DFT results

Calculations on MgSnO3 (R32) with DFT (LDA) (remark: doubtful: it includes the strain energy of another functional's geometry) yield an energy of formation of -2.47 eV per atom.